First-principles data

When one impact of a neutral 25 eV O atom on clean Ru(0001) (normal incidence, aimed 0.1 Å from the topmost Ru atom, impact parameters 0.10 Å to top-layer Ru and 1.48 Å to Ru lying 2.0 Å below the top, slab temperature 0 K) is calculated with r²SCAN molecular dynamics (remark: the pseudopotentials make the closest collision's repulsion too high; one trajectory, not a mean), the maximum depth d_max of O below the topmost host atom (negative above it) is -1.08 angstrom, the minimum projectile–Ru separation during the impact is 1.10 angstrom and the maximum recoil energy E_r,max of Ru slab atoms is 11.37 eV. We ran PBEsol on HSE06 geometries on the v_Mg–Na_Mg complex in rock-salt MgO (charge 0, spin 3/2, about Cs symmetry, nucleus: Na with 6 O at 2.21 to 2.25 Å, part of the defect, 2.25 Å from the atom with the most spin) and found that its sodium-23 electric quadrupole coupling constant eQV_zz/h is -1.08 MHz and its spin density integrated over the atom's Voronoi cell is -0.002 electrons. We ran r²SCAN on HSE06 geometries on Pd_C in diamond (C) (charge 0, spin 1, about C3v symmetry, nucleus: C with 4 C at 1.52 to 1.55 Å, 3.87 Å from the atom with the most spin, mean of 3 alike) and found that its spin density integrated over the atom's Voronoi cell is 0.019 electrons. We ran RPBE on Zn solute atom at the [001] symmetric tilt Σ5 (310) grain boundary in face-centred cubic Al (solute coverage of one atom per 1.01 nm²) (remark: only its sign in r2SCAN was checked against measurements) and found that its Rice-Wang change in cleavage work per impurity atom (negative when embrittling), impurity at its minimum-energy site on either cleaved surface is -0.23 eV. When the band of the skeletal bend at C bonded to three C and Ru (mixed with the C-C stretch of CH2 bonded to two C; rock of CH3 bonded to C; the higher in wavenumber of 2 such; one mode per cell) at the reacting site after the step O-H* + Ru(EtCp)2 → O-Ru(EtCp)* + EtCpH on surface-hydroxylated α-Al2O3(0001) with bridge-bonded OH at an areal density of 15.3 nm⁻² (A_cell = 1.4 nm²) is calculated with rev-vdW-DF2 (remark: such values missed their lab check in r2SCAN+rVV10; the product may have lower forms), the harmonic vibrational frequency is 612 cm-1. We ran HSE on the v_O–Mg_Hf complex in ferroelectric orthorhombic HfO2 (charge -1, spin 1/2, on the O site with 3 Hf at a mean 2.10 Å, about C1 symmetry, nucleus: Hf with 6 O at 2.02 to 2.20 Å, with the most spin) (remark: hardly checked against measurements for such a metal; the electron may be partly the host's own; the orbital term is left out, and may be large; the isotropic part lacks core polarization) and found that its isotropic component of the ¹⁷⁷Hf hyperfine tensor is 166 MHz and its ¹⁷⁷Hf anisotropic hyperfine parameter b (A∥ = a + 2b) is 9.75 MHz. We ran RPBE at r²SCAN's lattice on interstitial N next to interstitial N in wurtzite AlN [P63mc] (charge 0, C1 symmetry) and found that its d_min(N–N) at the defect is 1.264 angstrom. We ran GGA-PBEsol on the band of the antisymmetric C-H stretch of CH3 bonded to Si (2 modes per cell) at the reacting site after the step SiH3CH3(g) → SiH3* + CH3* (at the two atoms of one dimer (bare Si and bare Si)) on otherwise hydrogen-saturated 2×1 silicon (001) surface (A_cell = 2.4 nm²) (remark: not checked against measurements; the product may have lower forms) and found that its infrared intensity I_⊥ (per cell, field perpendicular to the surface plane) is 0.0 km/mol. We ran rev-vdW-DF2//r²SCAN+rVV10 on the etch step *TiI2 + *I → TiI3(g) (the Ti is an adatom, and takes I from the terrace) on (0001) surface of titanium carrying 3.4 I per nm² on the terrace (A = 1.19 nm² per surface cell) (remark: not checked against measurements; its electronic state is in doubt; r2SCAN+rVV10's magnetism here may be an artefact; the open-shell product is less sure) and found that its ΔE to the separated products is 5.91 eV and its product desorption energy from the most stable adsorption geometry found is 5.95 eV. We ran PBE0-D3(BJ) on r²SCAN+rVV10 geometries on the reaction Ge-O + NH3 → Ge-NH2 + H-O of one molecule with one Ge-O bond in amorphous GeO2 network (scission of a representative 1.77 Å bond, with 4 O around the attacked germanium and 2 Ge subtending 113° at the leaving oxygen) (remark: not checked against measurements; a learned potential made the glass; other bonds change too) and found that its pre-reaction complex (PRC) formation energy from the free gas molecule and the empty glass host is -1.10 eV. When an H atom (of a hydroxyl; nearest O at 0.982 and 1.80 Å; its O has Ga at 1.91 Å (which has 4 O), In at 2.25 Å (5 O), Zn at 2.45 Å (5 O)) at interstitial H (charge +1; as a hydroxyl; nearest metals Ga at 2.5 Å, In at 2.7 Å, In at 2.9 Å, Zn at 3.1 Å and Ga at 3.1 Å) in amorphous In-Ga-Zn oxide (In:Ga:Zn = 2:3:1) is calculated with r²SCAN (remark: such values missed their lab check, which had only other elements; a learned potential made the glass), the ²H quadrupole coupling C_Q (eQV_zz/h) is 0.237 MHz and the electric-field-gradient (EFG) asymmetry η is 0.07. We ran harmonic transition-state theory on optB88-vdW//rev-vdW-DF2 on HCOOH(ads) → HCOO(ads) + H(ads) on Ir(111) with 1.9 nm⁻² of preadsorbed hexafluoroacetylacetonate (1.61 nm² cell, hfac: hexafluoroacetylacetonate) (remark: the same calculation in rev-vdW-DF2 missed its lab check on clean surfaces' barriers; any barrier to entering the layer is left out) and found that its base-10 logarithm of the reaction probability per incident gas molecule at 300 °C, if not blocked by the layer is -0.2. When the decomposition of adsorbed Si3H8 to adsorbed SiH3SiHSiH3 and adsorbed H on silicon-terminated tetragonal WSi2(112) with 14.5 extra silicon atoms preadsorbed per square nanometer (lateral cell area: 1.24 nm²) is calculated with rev-vdW-DF2 (remark: this method missed its lab check on clean surfaces' barriers; the surface itself rearranges; the layer rearranges into a lower form than its reference; an adsorbed state may be short-lived; the search may have missed a lower arrangement of the layer), the energy barrier for the surface reaction from the adsorbed initial state is 0.38 eV. We ran HSE on Au_Ti in rutile TiO2 (total magnetic moment 0 μB for q = +1 and 1 μB for q = 0) (remark: one charge is never the lowest (negative U); depends on the cell's size; the host also self-traps holes; a lower state was found; such energies were too low in their lab check) and found that its vertical luminescence energy for valence-band hole capture, initial defect charge 0 is 0.69 eV and its vertical optical transition energy for hole ionization at q = +1 is 2.83 eV. We ran r²SCAN on a Si vacancy near the Al2O3/Si(001) interface (8.6 Å into the Si from interface 2, the lower (001) face of Si against Al2O3, at a site bonded to 4 Si) (remark: one site in one model; one charge is only metastable; a nearby site is lower; a lower state of another sort isn't counted; not converged with the cell's size; the same calculation in HSE06 missed its lab check) and found that its E_t − E_v (-1/-2), Si is 0.85 eV and its E_t − E_v (-2/-3), Si is 0.81 eV. When interfacial Ru in the Rh(111)/Ta-TaN(0001) coincidence interface (Ta-terminated TaN, WC structure type) (solute coverage 1 atom per 1.00 nm², 16:13 coincidence cell, 13.9° rotation, TaN strained 1.5% and 1.5%) is calculated with RPBE (remark: the same calculation in r2SCAN missed its lab check; an idealized interface, with no sites tried inside the TaN; the conductor would break within itself first), the change in Griffith work of interfacial separation per solute atom (Rice-Wang, negative if embrittling), solute on the TaN fracture surface is -0.70 eV. We ran r²SCAN on a Si₂Ge≡Si• centre near the HfO2/SiO2/Si0.75Ge0.25(001) interface, Si0.75Ge0.25 pseudomorphically strained to Si (0.4 Å into the Si0.75Ge0.25 from interface 1, the upper (001) face of Si0.75Ge0.25 against SiO2, total charge 0, reaction: Si-H + H2O → Si-OH + H2) (remark: one path at one site in one model; more than one step, with one saddle converged; the products have a lower arrangement; not checked against measurements) and found that its E_a,rev is 1.47 eV. We ran ωB97M-V/C-PCM//B3LYP-D4 on the aqueous cleavage of the Si-O bond of Si(OSi(OH)3)F2-OSi(OH)3 (a cluster model of SiO2) by acid hydrolysis with H3O⁺ (3 additional explicit water molecules, 1 M etchant, associative mechanism) (remark: this method missed its lab check; probably too high, as the hydronium must stay beside the bond) and found that its reactant-complex free energy at 25 °C, referenced to the free reactants is 31.0 kJ/mol, its Gibbs free energy change at 25 °C from the separated reactants to transition state 1 (Si-O bond-forming step) is 60.1 kJ/mol, its Gibbs energy change from the separated reactants to the first intermediate (adduct) at 25 °C is 61.1 kJ/mol, its G_rel of the 2nd TS (H transfer, 25 °C, reference: reactants at infinite separation) is 84.4 kJ/mol, its ΔG(separated reactants → adduct Int2) at 25 °C is 75.5 kJ/mol and its free energy of the third activated complex (H transfer) relative to the sum of the individual reactant free energies at 25 °C is 84.6 kJ/mol. We ran r²SCAN with semicore states on an O atom (bonded to 3 In and 1 Zn at 1.98 to 2.37 Å) in amorphous In-Ga-Zn oxide (In:Ga:Zn = 4:1:1) (defect-free, quenched sample 5) (remark: such values missed their lab check; a learned potential made the glass) and found that its ¹⁷O quadrupole coupling constant (C_Q) is 1.41 MHz. We ran optB88-vdW//rev-vdW-DF2 on the reaction SiFI3* → SiI3* + F* on Si-terminated HfSi(210) (axes b < c < a) (remark: the same calculation in rev-vdW-DF2 missed its lab check; an adsorbate has partly split; it probably has a faster way to split) and found that its energy barrier for the surface reaction from the adsorbed initial state is 1.36 eV. We ran r²SCAN on an O atom (bonded to 2 In and 2 Ga; to 2 In and 1 Ga without the defect; 3.68 Å from the defect) at interstitial H (charge -1; as H on metal; nearest metals In at 1.8 Å, In at 2.0 Å, Ga at 2.4 Å, Ga at 3.3 Å and Ga at 3.6 Å) in indium gallium oxide (amorphous, 2 In per 1 Ga) (remark: such values missed their lab check; a learned potential made the glass; usually not the lowest form at this charge) and found that its ¹⁷O quadrupole coupling constant (C_Q) is 2.01 MHz and its electric-field-gradient (EFG) asymmetry η is 0.13. We ran HSE on the N_O–F_O complex in cubic Y2O3 (charge +1, spin 1/2, about C1 symmetry, nucleus: F with 4 Y at 2.33 to 2.53 Å, part of the defect, 2.96 Å from the atom with the most spin) (remark: in a test radical the isotropic part was over 25% off the all-electron value) and found that its a_iso(¹⁹F) is -2.29 MHz and its ¹⁹F axial hyperfine parameter (A∥ − a_iso)/2 is 3.05 MHz. When an Al vacancy near the interface of Al2O3 on Al0.25Ga0.75N(0001) (6.0 Å into the Al0.25Ga0.75N from interface 1, the Ga face, (0001), of Al0.25Ga0.75N against Al2O3, at a site bonded to 4 N, Fermi level at the VBM of Al0.25Ga0.75N, against fcc Al) is calculated with HSE (remark: one site in one model; a hybrid's energy for a metal is a doubtful reference; not checked against measurements), the formation energy of the defect with charge q = 0 is 9.76 eV, the formation energy of the defect with charge q = -1 is 11.33 eV, the formation energy of the defect with charge q = -2 is 13.37 eV and the formation energy of the defect with charge q = -3 is 15.83 eV. We ran HSE on the N_i–Si_Ga complex in wurtzite GaN (charge +1, spin 1/2, about Cs symmetry, nucleus: Ga with 4 N at 1.90 to 1.92 Å, 1.9 Å from the atom with the most spin, mean of 2 alike) (remark: the isotropic part lacks core polarization) and found that its ⁶⁹Ga isotropic hyperfine coupling is -80.6 MHz and its axial hyperfine coupling constant b of ⁶⁹Ga (with A∥ = a + 2b) is -1.86 MHz. When polar o-HfO2 with 6.25% of the cations replaced by Lu and 1.56% of the O sites left vacant as compensation (film orientation (001), biaxial strain -2%, one Hf30Lu2O63 SQS, switching path: uniform, polar ↔ spacer layer swap) is calculated with r²SCAN+rVV10, the transition-state volume per cation is 32.42 Å3 and the calculated VBM–CBM gap (at the transition state) is 4.21 eV. When the aqueous cleavage of the Si-C bond of Si(OH)3-C6H5 (a cluster model of a low-k film, as made or after a plasma) by acid hydrolysis with H3O⁺ (3 further explicit waters, etchant at 1 mol/L, direct path with no adduct) is calculated with ωB97M-V/C-PCM//B3LYP-D4 (remark: this method missed its lab check; probably too high, as the hydronium must stay beside the bond), the ΔG‡ at 25 °C (maximum rise in G from the reactants or any prior minimum) is 127.0 kJ/mol and the log10 k (Eyring, per bond, k in s⁻¹, 25 °C, 1 M etchant) is -9.5. When a Ga atom (bonded to 3 N at 1.85 to 1.88 Å; 2.4 Å from the defect's centre; 4.6 Å into the GaN from the interface) (the higher in binding energy of 2 such) at an N vacancy (charge +3; 3.4 Å into the GaN from the interface) in a stack of SiO2/GaN(1-100) is calculated with HSE06 ΔSCF (remark: atoms' shifts narrowly missed their lab check; one small model of the interface), the defect-induced shift in the Ga 2p binding energy of the same atom is 2.10 eV. When an In atom (bonded to 5 O; 3.76 Å from the defect) at interstitial H (charge -1; as H on metal; nearest metals Ga at 1.7 Å, Ga at 1.8 Å, Ga at 2.7 Å, Ga at 2.9 Å and Zn at 3.2 Å) in amorphous phase of In-Ga-Zn-O with 1:4:1 cation stoichiometry is calculated with r²SCAN (remark: not checked against measurements; a learned potential made the glass; usually not the lowest form at this charge; without the cell's charged background, about 0.2 eV higher per unit of positive charge; with the core hole its sign may differ), the In 1s XPS binding energy shift (initial-state approximation) referenced to the mean of all In sites in the defect-free film is 0.00 eV and the initial-state In 1s core-level binding energy shift relative to the same atom in the defect-free structure is -0.04 eV. When interstitial oxygen in low-density amorphous InGaZnO4 (5.53 g/cm³) (site hosting a peroxo group at defect charge 0, one O neighboring Zn at 1.96 Å and In at 2.13 Å, its partner three In at 2.18, 2.24 and 2.33 Å, Fermi level at the bottom of the conduction band, with respect to 1/2 O2) is calculated with DD-PBE0 (remark: a learned potential made the glass; not checked against measurements, and a related check on crystals missed; one site in one model; includes a lasting rearrangement of the glass), the formation energy at charge -2 is -2.25 eV. We ran r²SCAN on Hf on Si's site next to interstitial F in alpha-quartz SiO2 [P3221] (net spin 1 μB at charge 0 and 0 μB at charge -1, in a metastable form at charge -1) (remark: such energies were too low in their lab check) and found that its vertical emission energy for radiative electron capture at charge state 0 is 3.55 eV and its vertical optical transition energy for hole ionization at q = 0 is 3.06 eV. When the Ge_Si–Al_Si complex in 4H-SiC [P63mc, no. 186] (4H polytype, charge 0, spin 1/2, on the hexagonal site of Si and the hexagonal site of Si, about C1 symmetry, nucleus: C with 2 Si at 1.84 to 1.85 Å, 1 Ge at 1.95 Å and 1 Al at 1.99 Å, 3.17 Å from the atom with the most spin) is calculated with r²SCAN on HSE06 geometries (remark: probably depends on the cell's size), the spin density integrated over the atom's Voronoi cell is 0.117 electrons. We ran r²SCAN+rVV10 on Ag_Ge in orthorhombic GeSe and found that its Bader charge on Ag for defect charge state q = -1 is 0.34 e.